Compound & Space group & Case & Theory & Remark & Result \\
\hline
AgLuRb2I6 & #225 & on the lattice of K2LuAgI6 & PBEsol & - & calculated E_g 2.0 eV \\
Ni6FePt & #65 & - & PBEsol & - & ρ 11.22 g cm⁻³; mean nearest-neighbor separation 2.460 Å; a 7.099 Å; cell parameter along the b axis 14.21 Å; lattice parameter c 3.540 Å; average of the 12 shortest interatomic distances from the Pt site 2.541 Å \\
Ga2PAs & #156 & - & LDA & - & B_0 82 GPa \\
InSc2Y3N6 & #10 & -0.75% uniaxial strain along [100] & PET-OMat-S+D3(BJ) (machine-learned potential) & - & energy relative to the unstrained structure 0.666 meV per atom; σ_uniaxial (tensile > 0) -2.138 GPa \\
antifluorite Li2Te & #225 & at 4 GPa & r²SCAN & - & static dielectric constant ε_0 7 \\
NiInO3 & #194 & - & PBEsol & doubtful & electronic density of states near the Fermi level (within about 0.2 eV) 0.481 states/eV per atom \\
Cr2W2ZrHf & #44 & - & SevenNet-0 (machine-learned potential) & - & formation enthalpy -0.2 eV/atom \\
Fe4CoPtNi4 & Pm & +4.5% biaxial strain in the (001) plane, other dimensions held & PBE & - & magnetic moment 1.6 μ_B/atom \\
PtSnSe4 & - & sheet, +2% biaxial strain in its plane & PBEsol & - & calculated E_g 0.9 eV \\
WZrS4 & #187 & +2% biaxial strain in the (0001) plane & PBE+D3(BJ) & - & average volume per atom 20 Å³ per atom \\
Na4B2O5 & C2/c & - & PBE & - & static dielectric constant ε_0 7 \\
Cd3CSe & #47 & - & SevenNet-l3i5 (machine-learned potential) & - & minimum optical phonon frequency ω_min at the Γ point (imaginary modes negative) -49.81 cm-1 \\
SiGe5N8 & Pm & +1.5% biaxial strain in the (001) plane, other dimensions held & HSE06@PBE & - & calculated E_g 3.7 eV \\
NbRb3Te4 & #121 & - & PBE & - & average volume per atom 57 Å³ per atom \\
PbGeCTe & - & sheet, +2% biaxial strain in its plane & PBE & doubtful & energy relative to the unstrained structure 12.59 meV per atom \\
OsCrO6 & #127 & - & r²SCAN & - & formation enthalpy -1.1 eV/atom \\